Calculated properties

crystal & space group & system & method & remark & result \\
\hline
rhodochrosite (manganese(II) carbonate) & - & - & r2SCAN+U & - & constant-volume specific heat (Cv, 298 K) 0.685 J/(g K) \\
LiBaLaTe$_3$ & Cmcm, orthorhombic & - & r2SCAN+rVV10 & has imaginary modes & most imaginary phonon frequency -16 cm⁻¹; highest phonon frequency ω$_{max}$ 335 cm⁻¹; highest Γ-point LO phonon wavenumber 335 cm⁻¹ \\
lithium orthotitanate (Li$_4$TiO$_4$) & Cmcm, orthorhombic & - & r2SCAN & - & Raman shift of the strongest line 766 cm⁻¹; percent area of the most intense Raman band 47; scattering efficiency of the strongest Raman line 90 ×10⁻⁹ per cm per sr; Raman scattering efficiency integrated over the whole spectrum 190 ×10⁻⁹ per cm per sr; average electronic dielectric constant 3.09 \\
NaBe4SbO7 & P63mc & electrons & HSE06 with spin–orbit coupling & - & thermopower S with 1e+18 carriers/cm³ at 300 K -451 uV/K; thermopower S with 1e+19 carriers/cm³ at 300 K -261 uV/K; thermopower S with 1e+20 carriers/cm³ at 300 K -120 uV/K; thermopower S with 1e+21 carriers/cm³ at 300 K -33 uV/K \\
Cu3Au-type MgPt$_3$ & - & - & r2SCAN & - & highest phonon energy ħω_max 35 meV \\
La$_3$AsS$_6$ & Cmc2$_1$, orthorhombic & valence-band holes & HSE06 with spin–orbit coupling & - & thermopower S with 1e+18 carriers/cm³ at 900 K 719 uV/K; thermopower S with 1e+19 carriers/cm³ at 900 K 520 uV/K; thermopower S with 1e+20 carriers/cm³ at 900 K 322 uV/K; thermopower S with 1e+21 carriers/cm³ at 900 K 124 uV/K \\
La$_2$SiO$_4$Te & Pbcm, orthorhombic & at 600 K & r2SCAN & - & cubic anharmonic force as a percentage of the harmonic force at classical thermal displacements 21; 4ph percentage of the scattering rate of heat-carrying modes 14; coherences' conductivity κ$_C$ as a percentage of total lattice thermal conductivity 23 \\
Ba$_2$InGaSe$_5$ & Cmc2$_1$, orthorhombic & at 300 K & r2SCAN+rVV10 & - & lattice contribution to the thermal conductivity along a within one grain of size 100 nm 1.2 W/(m·K); intragranular κ$_{lat}$ along the b axis (grain size 100 nm) 0.37 W/(m·K); intragrain lattice thermal conductivity along c for a grain size of 100 nm 0.57 W/(m·K) \\
Rb$_2$PbO$_3$ & Cmc2$_1$, orthorhombic & - & r2SCAN & - & second-order elastic constant C$_{11}$ 70.1 GPa; second-order elastic constant C$_{12}$ 33.0 GPa; second-order elastic constant C$_{13}$ 13.5 GPa; second-order elastic constant C$_{22}$ 61.8 GPa; second-order elastic constant C$_{23}$ 31.5 GPa; second-order elastic constant C$_{33}$ 109 GPa \\
Cd$_2$Si$_2$As$_3$P & C2, monoclinic & at 600 K & r2SCAN & - & κ$_{lat}$ 3.7 W/(m·K); lattice thermal conductivity κ$_l$ in the absence of isotopic disorder 3.7 W/(m·K); lattice contribution to the thermal conductivity with 100 nm grains 1.7 W/(m·K); lattice component of thermal diffusivity 2.2 mm²/s; isochoric heat capacity per unit volume 1.73 MJ/(m³ K); C$_v$-weighted anharmonic phonon linewidth as % of frequency 2.3 \\
AgPdRhO4 & Imma & at 600 K & r2SCAN & - & phonon frequency at 50% of cumulative κ$_{lat}$ (grain size 100 nm) 164 cm⁻¹; phonon frequency at 90% of cumulative κ$_{lat}$ (grain size 100 nm) 325 cm⁻¹ \\
C3H12Li2N6O7S & C2/c & - & HSE06 & - & clamped-ion dielectric permittivity ε(∞) 2.35; optical index n 1.53; optical anisotropy Δn 0.089; sub-bandgap reflectance 0.044; electronic polarizability 20.5 Å³ per formula unit \\